Simulation summary

Task: estimate the DFT-PBE result for MgBi2SnO6 in Cm.
Answer: ΔHf -1.56 eV per atom

Q: What does DFT (LDA) give for NaLiC2 in C2/c (remark: doubtful: it includes the strain energy of another functional's geometry)?
A: The ΔHf is 0.23 eV per atom.

Q: What does revTPSS give for NaBiZr2O6 in P4mm (remark: doubtful: it includes the strain energy of another functional's geometry)?
A: The ΔHf is -2.57 eV per atom.

Task: estimate the PET-OMat-S (machine-learned potential) result for NbWCr2N2 in P4/nmm (P4/nmm order with 50% unlike pairs).
Answer: ΔHf -0.43 eV per atom